| Formula | Symmetry | Method | Remark | Result |
|---|---|---|---|---|
| LiSr2Mg2N3 | P63/mmc | PBEsol, fully quasi-harmonic | - | mean linear thermal expansion coefficient at room temperature (full QHA, PBEsol) 16.4 10⁻⁶/K |
| BaAg2Sn2 | I4/mmm | DFT (PBE) | - | calculated band gap 0.00 eV |
| AuCu3-type ScIn3 | - | r2SCAN meta-GGA | - | calculated band gap 0.00 eV |
| FeSbO4 | Pnc2 | a study of an altermagnet's splitting in HSE06 (with r2SCAN+rVV10's k-mesh correction) | from a coarse k-mesh | HSE06 mean altermagnetic band splitting 0.048 eV |